DFT results

DFT-r2SCAN predicts that a (21-30)-oriented surface of C14 Laves phase ScTc2 (space group P6_3/mmc, No. 194) has a work function of 3.88 eV.
DFT-r2SCAN predicts that a (210)-oriented surface of cubic Fe2Pt (space group Fd-3m, No. 227) has a work function of 4.29 eV.
DFT-r2SCAN predicts that the (110) surface of MnAu (space group P4/mmm) has a work function of 4.60 eV.
r2SCAN+rVV10 gives a (110)-oriented surface of orthorhombic Ca2HgSb (space group Amm2, No. 38) a work function of 3.23 eV.
DFT-r2SCAN predicts that a (211)-oriented surface of CsCl-type TiBe has a work function of 3.81 eV.
DFT-r2SCAN predicts that a (10-10)-oriented surface of hexagonal Cu3Si (space group P6_3/mmc, No. 194) has a work function of 4.56 eV.
r2SCAN+rVV10 predicts that a (0001)-oriented surface of hexagonal CaCuSb (space group P6_3/mmc, No. 194) has a work function of 1.60 eV.
DFT-r2SCAN predicts that a (11-22)-oriented surface of hexagonal CaPt2Si (space group P6_222, No. 180) has a work function of 4.01 eV.